Simulation summary

[r2SCAN] Ga3Ni12Fe (P4/mmm, no. 123): average Bader volume per Fe atom = 10.0 Å³, average Bader volume per Ni atom = 11.1 Å³, average Bader volume per Ga atom = 11.0 Å³
[r2SCAN+SOC] Bi2Ag2O2SeS (P4mm, no. 99): band gap Eg including spin-orbit coupling (r2SCAN) = 0.55 eV
[r2SCAN] anhydrite II (calcium sulfate): shear modulus = 33.7 GPa, Young's modulus (Y) = 86.8 GPa, Poisson's ratio = 0.29, calculated density = 2.97 g/cm3, bulk modulus of elasticity = 68.5 GPa, elastic anisotropy (universal index) = 2.7; vs expt.: shear modulus = 34 GPa (anhydrite), Young's modulus = 79 GPa (anhydrite), Poisson's ratio = 0.26 (anhydrite), density = 2.96 g/cm³ (CaSO4 II (anhydrite)), bulk modulus = 54 GPa (anhydrite)
[r2SCAN+U] FeZnSiO4 (Cmcm, no. 63): Weiss temperature θW = -23 K
[r2SCAN+rVV10] AlKCs2Cl6 (Fm-3m, no. 225): energy separation ΔE to the next valence band = 0.00 eV
[r2SCAN] ZnAuPdNi (F-43m, no. 216): ΔEf = -0.2 eV atom⁻¹
[r2SCAN+U+rVV10] CuCdCl4·4H2O (P-1, no. 2): average Bader volume per Cu atom = 10.4 Å³, average Bader volume per Cd atom = 15.8 Å³, average Bader volume per O atom = 16.5 Å³, average Bader volume per H atom = 1.8 Å³, average Bader volume per Cl atom = 28.4 Å³
[r2SCAN] Li2Si2O5 (Ccc2): 3p orbital population per Si atom (occupied states) = 0.9, barycentre of the filled part of the Si 3p band referenced to the valence band edge Ev = -4.41 eV, 2p orbital population per O atom (occupied states) = 5.2, barycentre of the filled part of the O 2p band referenced to the valence band edge Ev = -2.46 eV